Simulation summary

1. VPtSe4, phosphorus-for-selenium substitution (P(Se)) (site 3 of 4) in a sheet, with 6.25% phosphorus: DFT (LDA) (remark: doubtful) E_vac − E_CBM 4.97 eV
2. Pt3TeS4Se in R3, sheet, 2L: rVV10 (remark: doubtful) E_vac − E_CBM 4.34 eV